DFT results

monoclinic Li$_5$RhO$_4$ (No. 10)
functional: r2SCAN shifted to the HSE06 gap
refractive index at long wavelengths: 2.00
electronic permittivity: 4.02
refractive index at 589 nm: 2.07
birefringence at long wavelengths: 0.101
birefringence at 589 nm: 0.115
Abbe number: 21

Sr2PbF6 (Immm)
functional: r2SCAN shifted to the HSE06 gap
refractive index at long wavelengths: 1.59
electronic permittivity: 2.52
refractive index at 589 nm: 1.60
birefringence at long wavelengths: 0.001
birefringence at 589 nm: 0.001
Abbe number: 54

monoclinic C$_{10}$H$_{12}$Br$_4$O (No. 4)
functional: r2SCAN+rVV10 shifted to the HSE06 gap
refractive index at long wavelengths: 1.76
electronic permittivity: 3.11
refractive index at 589 nm: 1.79
birefringence at long wavelengths: 0.132
birefringence at 589 nm: 0.148
Abbe number: 36

Ba6As2PCl3 (C2/m)
functional: r2SCAN+rVV10 shifted to the HSE06 gap
refractive index at long wavelengths: 2.36
electronic permittivity: 5.56
refractive index at 589 nm: 2.70
birefringence at long wavelengths: 0.014
birefringence at 589 nm: 0.019
onset of direct absorption at 1 per μm: 1.77 eV

triclinic Sb$_5$(PO$_4$)$_6$ (No. 1)
functional: r2SCAN shifted to the HSE06 gap
refractive index at long wavelengths: 1.77
electronic permittivity: 3.15
refractive index at 589 nm: 1.82
birefringence at long wavelengths: 0.047
birefringence at 589 nm: 0.066
onset of direct absorption at 1 per μm: 2.43 eV

Ca4GaNbO8 (P21/c)
functional: r2SCAN shifted to the HSE06 gap
refractive index at long wavelengths: 1.91
electronic permittivity: 3.63
refractive index at 589 nm: 1.94
birefringence at long wavelengths: 0.005
birefringence at 589 nm: 0.004
Abbe number: 34

Ba3V2O8 (R-3m)
functional: r2SCAN shifted to the HSE06 gap
refractive index at long wavelengths: 1.96
electronic permittivity: 3.83
refractive index at 589 nm: 2.00
birefringence at long wavelengths: 0.023
birefringence at 589 nm: 0.024
Abbe number: 34

rhombohedral GaF$_3$·3H$_2$O (No. 160)
functional: r2SCAN+rVV10 shifted to the HSE06 gap
refractive index at long wavelengths: 1.44
electronic permittivity: 2.06
refractive index at 589 nm: 1.44
birefringence at long wavelengths: 0.054
birefringence at 589 nm: 0.054
Abbe number: 100

LiBaTiF6 (C2/c)
functional: r2SCAN+U shifted to the HSE06 gap
refractive index at long wavelengths: 1.47
electronic permittivity: 2.16
refractive index at 589 nm: 1.48
birefringence at long wavelengths: 0.012
birefringence at 589 nm: 0.012
Abbe number: 76

monoclinic C$_{14}$H$_{18}$N$_4$O$_2$S$_2$Si (No. 5)
functional: r2SCAN+rVV10 shifted to the HSE06 gap
refractive index at long wavelengths: 1.78
electronic permittivity: 3.17
refractive index at 589 nm: 1.84
birefringence at long wavelengths: 0.226
birefringence at 589 nm: 0.259
Abbe number: 17

tetragonal K$_2$MgMnF$_6$ (No. 123)
functional: r2SCAN+U shifted to the HSE06 gap
refractive index at long wavelengths: 1.44
electronic permittivity: 2.08
refractive index at 589 nm: 1.45
birefringence at long wavelengths: 0.008
birefringence at 589 nm: 0.009
Abbe number: 96

triclinic SrCa$_2$Si$_3$O$_9$ (No. 2)
functional: r2SCAN shifted to the HSE06 gap
refractive index at long wavelengths: 1.66
electronic permittivity: 2.75
refractive index at 589 nm: 1.67
birefringence at long wavelengths: 0.006
birefringence at 589 nm: 0.006
Abbe number: 70